Simulation summary

r2SCAN+rVV10 run on β-TeO2, no spin finished: E_form = -1.1 eV/atom; vs measured: TeO2 (tellurite, Pbca): formation enthalpy -77.1 kcal/mol